Calculated properties

Compound  Space group  Method  Machine learning force field (MLFF) energy of nondissociative CO adsorption at MLFF-relaxed geometries [eV]
Ir4TiHfSc2(001) slab  Pm  PET-MAD  -1.93